Simulation summary

When a neutral Mo-on-W antisite in WMoSTe3 (P3m1) (24-atom cell, from the pure elements) is calculated with rev-vdW-DF2, the formation energy is -0.47 eV.

When orthorhombic PtAgCu$_{2}$ (Pmm2) is calculated with r2SCAN, the volume is 14.0 Å³ per atom.

When N substituting for S in HfZrGe2S8 (P422) (6.25% N) is calculated with PBEsol (remark: doubtful), the density of states within about 0.4 eV of the Fermi level is 0.165 states/eV per atom.

When orthorhombic TiSi$_{3}$O$_{8}$ (Immm) is calculated with PBEsol, the volume is 8.5 Å³ per atom.

When orthorhombic In$_{3}$Sb$_{2}$As (Cmc2$_{1}$) is calculated with HSEsol (remark: doubtful: it includes the strain energy of another functional's geometry), the energy of mixing from InSb and InAs in the P63mc structure is 7.756 meV/atom.

We ran PBE+D3(BJ) on Ga substituting for V in MoVS3Se (P3m1) (1 in 4) and found that its substitution energy is 3.21 eV.

When rhombohedral RhCo (R$\bar{3}$m) is calculated with PBEsol, the density of states within about 0.4 eV of the Fermi level is 1.434 states/eV per atom, the spin polarisation near the Fermi level is -19.98 % and the largest spin moment on one atom is 1.725 μB.

When the point defect $\mathrm{Bi_{Si}}$ (site 2 of 3) in trigonal NbSiC$_{2}$ (P3m1) (16.7% Bi) is calculated with PBEsol, the density of states within about 0.4 eV of the Fermi level is 0.299 states/eV per atom.

When the (11$\bar{2}$0) facet of rhombohedral In$_{2}$PAs (R3m) (10.6 Å film) is calculated with PBEsol+D3 (remark: doubtful: it includes the strain energy of another functional's geometry), the surface energy is 0.76 J/m².

When the (0001) facet of trigonal Te (P3$_{1}$21) (4.0 Å film) is calculated with LDA (remark: doubtful: it includes the strain energy of another functional's geometry), the surface energy is 0.56 J/m².

We ran PBE on the (0001) facet of corundum-type V$_{2}$O$_{3}$ (R$\bar{3}$c) (9.6 Å film) and found that its mean distance to the nearest neighbour is 1.900 Å, its distance between the film's outermost nuclei is 8.354 Å and its shortest distance between two atoms is 1.787 Å.

When a two-dimensional structure of 6R-TaS$_{2}$ (3 layers) is calculated with rev-vdW-DF2, the calculated band gap is 0.00 eV.

When TaNbTe8 (P422) is calculated with PET-MAD-S 1.6 (machine-learned potential), the volume is 30.4 Å³ per atom.

We ran PBE on a two-dimensional structure of monoclinic MoReSe$_{4}$ (Cm) (1 layer) (remark: doubtful: it includes the strain energy of another functional's geometry) and found that its formation energy is -0.39 eV per atom.

We ran PBE on the neutral point defect $\mathrm{Ga_{Se}}$ in a sheet of GaSe (36-atom cell) and found that its height between the outermost atoms is 4.923 Å, its mean outward shift of the defect site's first shell of neighbours is 0.158 Å and its largest shift of a host atom is 0.191 Å.

When a two-dimensional structure of Mg$_{3}$Br$_{5}$Cl is calculated with r2SCAN+D3(BJ), the electron affinity is 1.82 eV.

When a two-dimensional structure of 24H-CdI$_{2}$ (2 layers) is calculated with PBE+D3(BJ), the electron affinity is 3.94 eV.

We ran PBE on a neutral O vacancy in CdZnO2 (P-4m2) (under -2.4% of biaxial strain in the (001) plane (on the ordered crystal's own axes), 32-atom cell) and found that its calculated widest gap near the Fermi level is 1.234 eV and its calculated gap between filled and empty levels is 1.234 eV.

We ran r2SCAN+rVV10 on the neutral point defect $\mathrm{V_{Bi}}$ (site 2 of 2) in rhombohedral GeBi$_{2}$Se$_{4}$ (R3m) (28-atom cell, from the pure elements) (remark: doubtful) and found that its formation energy is 1.59 eV.

When hexagonal FePd (P$\bar{6}$m2) is calculated with PBE, the density of states within about 0.2 eV of the Fermi level is 0.985 states/eV per atom, the mean Fermi velocity is 3.222 10⁵ m/s, the spin polarisation near the Fermi level is -71.40 % and the largest spin moment on one atom is 2.914 μB. In the lab, FePd (CuAu type, P4/mmm) shows an ordered moment of 2.9 μB (for Fe, ordered state).

When the (11$\bar{2}$0) facet of hexagonal NbP (P$\bar{6}$m2) (6.6 Å film) is calculated with PBEsol, the mean distance to the nearest neighbour is 2.462 Å, the distance between the film's outermost nuclei is 4.921 Å and the shortest distance between two atoms is 2.434 Å.

When triclinic Mg$_{6}$ZnCdS$_{8}$ (P$\bar{1}$) is calculated with r2SCAN, the electron effective mass is 0.35 electron masses.

We ran PBE on a two-dimensional structure of Al$_{3}$Ga$_{5}$Te$_{2}$Se$_{2}$S$_{4}$ (remark: doubtful) and found that its ionization energy is 5.52 eV.

When the (11-20) surface of Ta2W2CN3 (P3m1) (5.8 Å film) is calculated with PET-OMat-S (machine-learned potential), the surface energy is 2.46 J/m².